Simulation summary

When ScInBiO2 (I4mm) (+2.4% equibiaxial strain in (001), other strain components zero) is calculated with revTPSS, the electronic density of states near the Fermi level (within about 0.2 eV) is 0.224 states/eV per atom.
We ran optB88-vdW on Cu2ZnPbSe4 (I-4) (under an applied pressure of 6 GPa) and found that its electronic density of states near the Fermi level (within about 0.2 eV) is 0.222 states/eV per atom.
When Ni3Al2Si (P4/mmm) is calculated with LDA, the electronic density of states near the Fermi level (within about 0.2 eV) is 0.330 states/eV per atom.
We ran HSE06 on fcc platinum and found that its electronic density of states near the Fermi level (within about 0.2 eV) is 1.425 states/eV per atom and its average Fermi velocity is 5.041 10⁵ m/s.
We ran PBEsol on MgHf3As4 (Pm-3m) and found that its electronic density of states near the Fermi level (within about 0.2 eV) is 0.309 states/eV per atom, its polycrystalline shear modulus in the Voigt-Reuss-Hill approximation is 67.53 GPa, its Hill Young's modulus E_H is 169.9 GPa, its second-order elastic constant C11 is 283.9 GPa, its second-order elastic constant C12 is 33.45 GPa and its second-order elastic constant C44 is 43.51 GPa.
When VNb3 (Fm-3m) is calculated with PBEsol+SOC, the electronic density of states near the Fermi level (within about 0.2 eV) is 1.545 states/eV per atom and the average Fermi velocity is 4.492 10⁵ m/s.
When L12 TaRh3 (-3.6% strain along [110], no Poisson relaxation) is calculated with mTASK, the electronic density of states near the Fermi level (within about 0.2 eV) is 0.428 states/eV per atom and the average Fermi velocity is 6.298 10⁵ m/s.
We ran LDA on LaIr2B2N (I4/mmm) and found that its electronic density of states near the Fermi level (within about 0.2 eV) is 0.184 states/eV per atom.
When SrPt2Cu3 (P6/mmm) (keeping the SrPt2Au3 lattice) is calculated with HSE06, the electronic density of states near the Fermi level (within about 0.2 eV) is 0.270 states/eV per atom.
When Ta3ZrW2 (P4/mmm) (+3% uniaxial strain along [001]) is calculated with HSE06, the electronic density of states near the Fermi level (within about 0.2 eV) is 0.775 states/eV per atom, the strain energy per atom is 8.767 meV per atom and the uniaxial stress (+ tensile, − compressive) is 5.190 GPa.
We ran SCAN on NbV2Rh3 (P4/mmm) and found that its electronic density of states near the Fermi level (within about 0.2 eV) is 0.986 states/eV per atom.
When Hf2Ag (I4/mmm) (on the lattice of Ti2Ag) is calculated with PBEsol, the electronic density of states near the Fermi level (within about 0.2 eV) is 0.640 states/eV per atom, the average Fermi velocity is 4.440 10⁵ m/s, the direction-averaged Drude plasma frequency is 5.204 eV, the basal-plane Drude plasma energy ħω_p is 4.972 eV, the unscreened plasma frequency along c is 5.638 eV and the ρ × λ (directional average) is 10.46 10⁻¹⁶ Ω m².
When cadmium cyanamide (R-3m) is calculated with MVS, the electronic density of states near the Fermi level (within about 0.2 eV) is 0.126 states/eV per atom.
When Y3Ag2In (P4/mmm) is calculated with PBEsol, the electronic density of states near the Fermi level (within about 0.2 eV) is 0.787 states/eV per atom, the polycrystalline shear modulus in the Voigt-Reuss-Hill approximation is 30.00 GPa, the Hill Young's modulus E_H is 78.98 GPa, the second-order elastic constant C11 is 96.60 GPa, the second-order elastic constant C12 is 55.05 GPa and the second-order elastic constant C13 is 61.03 GPa.
We ran PBEsol on Ir3Si (I4/mcm) and found that its electronic density of states near the Fermi level (within about 0.2 eV) is 0.556 states/eV per atom, its polycrystalline shear modulus in the Voigt-Reuss-Hill approximation is 126.9 GPa, its Hill Young's modulus E_H is 338.1 GPa, its second-order elastic constant C11 is 511.1 GPa, its second-order elastic constant C12 is 231.0 GPa and its second-order elastic constant C13 is 244.9 GPa.
We ran AM05 on Zr2RuZn (P4/mmm) (on the lattice of Ti2RuZn) and found that its electronic density of states near the Fermi level (within about 0.2 eV) is 0.438 states/eV per atom and its average Fermi velocity is 4.117 10⁵ m/s.
We ran AM05 on W2TaVC2 (Cm) and found that its electronic density of states near the Fermi level (within about 0.2 eV) is 0.594 states/eV per atom.
We ran PBEsol on ScPtC2 (P4/nmm) (keeping the ScCoC2 lattice) and found that its electronic density of states near the Fermi level (within about 0.2 eV) is 0.213 states/eV per atom.
We ran r²SCAN+rVV10 on V6IrAu (Pm-3) and found that its electronic density of states near the Fermi level (within about 0.2 eV) is 1.084 states/eV per atom.
When alpha-tantalum is calculated with HSE06, the electronic density of states near the Fermi level (within about 0.2 eV) is 1.059 states/eV per atom and the average Fermi velocity is 7.140 10⁵ m/s.
We ran WC on Rh2Ni3 (I4/mmm) and found that its electronic density of states near the Fermi level (within about 0.2 eV) is 1.671 states/eV per atom, its spin polarization ratio near the Fermi energy is -27.86 % and its maximum local spin moment is 0.736 Bohr magnetons.
We ran HSE06 on PdCu3 (P63/mmc) and found that its electronic density of states near the Fermi level (within about 0.2 eV) is 0.240 states/eV per atom.
We ran HSE06 on cerium dicarbide (I4/mmm) and found that its electronic density of states near the Fermi level (within about 0.2 eV) is 0.529 states/eV per atom and its average Fermi velocity is 4.341 10⁵ m/s.
We ran r²SCAN on Zr4Mo (C2/m) (on the lattice of Ta4Mo) and found that its electronic density of states near the Fermi level (within about 0.2 eV) is 1.063 states/eV per atom, its direction-averaged Drude plasma frequency is 5.499 eV and its ρ × λ (directional average) is 7.829 10⁻¹⁶ Ω m².
We ran MS-B86bl on CsCl-type cobalt monosilicide (Pm-3m) and found that its electronic density of states near the Fermi level (within about 0.2 eV) is 0.549 states/eV per atom, its average Fermi velocity is 2.743 10⁵ m/s, its spin polarization ratio near the Fermi energy is -65.11 % and its maximum local spin moment is 0.916 Bohr magnetons.
When Zr2AgSi (P4/mmm) (keeping the Zr2AgAl lattice) is calculated with r²SCAN+rVV10, the electronic density of states near the Fermi level (within about 0.2 eV) is 0.764 states/eV per atom and the average Fermi velocity is 3.762 10⁵ m/s.
When CoPdP (P4/nmm) is calculated with r²SCAN, the electronic density of states near the Fermi level (within about 0.2 eV) is 0.251 states/eV per atom, the direction-averaged Drude plasma frequency is 2.527 eV, the basal-plane Drude plasma energy ħω_p is 2.504 eV, the unscreened plasma frequency along c is 2.571 eV, the ρ × λ (directional average) is 33.00 10⁻¹⁶ Ω m² and the in-plane ρλ product is 32.71 10⁻¹⁶ Ω m².
When AuInGe2O6 (R3) is calculated with r²SCAN, the electronic density of states near the Fermi level (within about 0.2 eV) is 0.247 states/eV per atom.
When Ti6PdCd (Pm-3) is calculated with HSE06, the electronic density of states near the Fermi level (within about 0.2 eV) is 0.746 states/eV per atom.
We ran LAK on Ti2FeIr2PtAl2 (P-4m2) and found that its electronic density of states near the Fermi level (within about 0.2 eV) is 0.299 states/eV per atom, its spin polarization ratio near the Fermi energy is 39.68 % and its maximum local spin moment is 1.832 Bohr magnetons.
When VCu (Cmmm) (keeping the VIr lattice) is calculated with PBEsol, the electronic density of states near the Fermi level (within about 0.2 eV) is 1.350 states/eV per atom, the average Fermi velocity is 1.861 10⁵ m/s, the direction-averaged Drude plasma frequency is 3.522 eV and the ρ × λ (directional average) is 9.648 10⁻¹⁶ Ω m².
We ran r²SCAN on CaIr2C2 (Fddd) and found that its electronic density of states near the Fermi level (within about 0.2 eV) is 0.402 states/eV per atom.